Calculated properties

Task: estimate the rev-vdW-DF2 result for Ge₂MnTe₄ (R3̄m, no. 166) (+1.5% biaxial strain in the (0001) plane).
Answer: density of states within about 0.2 eV of the Fermi level 0.515 states/eV per atom, spin polarisation near the Fermi level 22.91 %, largest spin moment on one atom 3.335 μB and mean in-plane stress, positive in tension 1.084 GPa

Q: What does DFT (LDA) give for MgScHf (I4mm)?
A: The density of states within about 0.2 eV of the Fermi level is 0.727 states/eV per atom and the mean Fermi velocity is 2.926 10⁵ m/s.

Q: What does DFT-PBEsol give for RuTa₂ (C2/m, no. 12) (+2.4% uniaxial strain along [100], other dimensions held)?
A: The density of states within about 0.2 eV of the Fermi level is 0.700 states/eV per atom, the energy relative to the unstrained cell is 8.675 meV/atom and the uniaxial stress, positive in tension is 6.933 GPa.

Q: What does SOGGA11 give for V2Co3Pd (C2) (on the lattice of V2Co3Ni)?
A: The density of states within about 0.2 eV of the Fermi level is 1.417 states/eV per atom, the spin polarisation near the Fermi level is -31.54 % and the largest spin moment on one atom is 0.785 μB.

Task: estimate the rev-vdW-DF2 result for tin ditelluride (P6₃mc, no. 186) (+1.5% uniaxial strain along [0001]).
Answer: density of states within about 0.2 eV of the Fermi level 0.587 states/eV per atom, energy relative to the unstrained cell 0.754 meV/atom and uniaxial stress, positive in tension 0.511 GPa

Q: What does DFT (r2SCAN) give for BaGe2 (P6/mmm)?
A: The density of states within about 0.2 eV of the Fermi level is 0.480 states/eV per atom, the elastic constant C11 is 53.74 GPa, the elastic constant C12 is 54.59 GPa, the elastic constant C13 is 22.67 GPa, the elastic constant C33 is 75.32 GPa and the elastic constant C44 is 32.85 GPa.

Task: estimate the DFT-PBEsol result for Ta5Au (C2/m).
Answer: density of states within about 0.2 eV of the Fermi level 0.796 states/eV per atom

Q: What does DFT (r2SCAN) give for Cr₂Ti₂C₃ (R3m, no. 160)?
A: The density of states within about 0.2 eV of the Fermi level is 0.627 states/eV per atom, the spin polarisation near the Fermi level is 30.24 % and the largest spin moment on one atom is 1.722 μB.

Task: estimate the DFT (r2SCAN) result for PSeO (I4/mmm, no. 139).
Answer: density of states within about 0.2 eV of the Fermi level 0.143 states/eV per atom

Q: What does DFT (LDA) give for CdHf (P4/nmm, no. 129)?
A: The density of states within about 0.2 eV of the Fermi level is 0.614 states/eV per atom and the mean Fermi velocity is 4.425 10⁵ m/s.

Q: What does hybrid DFT (HSE06) give for MoNb₂HfC₄ (C2/m, no. 12)?
A: The density of states within about 0.2 eV of the Fermi level is 0.306 states/eV per atom.

Task: estimate the DFT (r2SCAN) result for CuNi₃Co₃ (Cm, no. 8).
Answer: density of states within about 0.2 eV of the Fermi level 0.881 states/eV per atom, spin polarisation near the Fermi level -68.57 % and largest spin moment on one atom 1.973 μB

Q: What does SOGGA give for ordered In₀.₅Ga₀.₅Bi (C2/m, no. 12)?
A: The density of states within about 0.2 eV of the Fermi level is 0.396 states/eV per atom.

Q: What does DFT (r2SCAN) give for Co₃CrLa₂P₄ (P4̄m2, no. 115) (remark: doubtful)?
A: The density of states within about 0.2 eV of the Fermi level is 0.421 states/eV per atom, the spin polarisation near the Fermi level is 17.46 % and the largest spin moment on one atom is 3.373 μB.

Q: What does DFT-PBEsol give for Co₄Fe₃Ge (P4/mmm, no. 123)?
A: The density of states within about 0.2 eV of the Fermi level is 0.801 states/eV per atom, the spin polarisation near the Fermi level is -54.37 %, the largest spin moment on one atom is 2.766 μB, the magnetocrystalline anisotropy (positive for an easy axis) is 0.001 meV/atom, the magnetocrystalline anisotropy per volume (positive for an easy axis) is 0.018 MJ/m³ and the orbital moment of the most magnetic element is 0.058 μB.

Q: What does r2SCAN+SOC give for Al₂In₄Y₃ (C2/m, no. 12) (remark: doubtful)?
A: The density of states within about 0.2 eV of the Fermi level is 0.334 states/eV per atom.